crystal & space group & system & theory & remark & result \\
\hline
Hf3TiO8 & P-4m2 & - & r2SCAN & - & V/N 10.7 Å³ per atom \\
SrFeCr2O8 & P-3m1 & -1% uniaxial strain along [11-20] & PBEsol+SOC & - & near-Fermi-level density of states (DOS, window half-width ≈ 0.4 eV) 0.264 states/eV per atom; highest spin moment of any atom 3.527 Bohr magnetons; largest single-atom μ$_{orb}$ (magnitude) 0.067 Bohr magnetons \\
Br6 Mo1 Tl1 & Fm-3m & - & PBEsol & - & V/N 45.2 Å³ per atom \\
Co2 Fe3 Mn6 Ni1 & Cm & Cm order with 67% unlike pairs & PBEsol & - & V/N 10.1 Å³ per atom \\
TaCu & Pm-3m & - & LDA & - & bulk modulus B$_{0}$ 218 GPa \\
W4Mn3 & R-3m & - & SevenNet-0 (machine-learned potential) & - & bulk modulus B$_{0}$ 228 GPa \\
ordered GaAs$_{0.875}$Sb$_{0.125}$ & I-42m & - & PBEsol & - & V/N 23.4 Å³ per atom \\
Pd1 Ta1 & Pm-3m & - & HISS & - & calculated energy gap 0.00 eV \\
Cu2 La1 Li1 Ni2 & P-3m1 & +2% biaxial strain in the (10-10) plane, other dimensions held & N12 & - & near-Fermi-level density of states (DOS, window half-width ≈ 0.2 eV) 0.509 states/eV per atom; elastic strain energy 5.733 meV per atom; average in-plane stress (tensile positive) 3.020 GPa \\
Fe2 Ir1 Pd8 & C2/m & - & MACE-MPA-0 (machine-learned potential) & - & heat of formation -0.01 eV atom⁻¹ \\
Ag2 Al1 Zn5 & I4/mmm & started as I4/mmm & r2SCAN & - & V/N 15.1 Å³ per atom \\
As2 Ba2 Ca1 Cd2 Mg1 Sb2 & Cm & - & LDA & doubtful & average electron effective mass 0.29 mₑ \\